{"formula": "BiYGeO5", "sg": "Pbca", "xc": "r2SCAN, for its lowest face", "surface formation energy per unit area [J/m^2]": 0.97, "ionization potential of the surface [eV]": 5.76}
{"formula": "GaHf2N", "sg": "P63/mmc", "xc": "DFT (PBEsol)", "computed bandgap [eV]": 0.00}
{"formula": "SnMg2GeN4", "sg": "Pmn21", "case": "zinc interstitial (Zn_i)", "xc": "r2SCAN, against HSE06's band edges", "donor energy level below the bottom of the conduction band [eV]": 0.25, "energy separation between the deepest defect level and the nearest band edge [eV]": 0.25}
{"formula": "SnTiSe3 (101) surface", "sg": "Pnma", "xc": "r2SCAN+rVV10", "E_surf [J/m^2]": 0.28}
{"formula": "EuGeBr", "sg": "P-3m1", "xc": "hybrid DFT (HSE06)", "computed bandgap [eV]": 0.00}
{"formula": "Os3CoTi8", "sg": "P4/mmm", "xc": "DFT (r2SCAN)", "modulus of rigidity (G) [GPa]": 94, "Young's modulus (Y) [GPa]": 238}
{"formula": "CALYO (110) surface", "sg": "I4mm", "xc": "DFT (r2SCAN)", "E_surf [J/m^2]": 1.48}
{"formula": "Tl13Na4Rb6", "sg": "Im-3", "xc": "r2SCAN+rVV10", "computed bandgap [eV]": 0.00}
{"formula": "Ni4ZnO5", "sg": "C2/m", "xc": "r2SCAN+U", "modulus of rigidity (G) [GPa]": 100, "Young's modulus (Y) [GPa]": 258}
{"formula": "Cu2PdTi2", "sg": "P4/nmm", "xc": "DFT (r2SCAN)", "magnetic moment per atom [Bohr magnetons per atom]": 0.00}
{"formula": "Be2AuTi2 (111) surface", "sg": "P4/mbm", "xc": "DFT (PBEsol)", "E_surf [J/m^2]": 2.49}
{"formula": "Ga5CoNp", "sg": "P4/mmm", "xc": "DFT (r2SCAN)", "mass per unit volume [g/cc]": 8.91, "E_hull (compound itself excluded from the hull) [meV/atom]": -27, "E_coh [eV per atom]": 3.72, "density of states at the Fermi level [per eV per atom]": 0.41}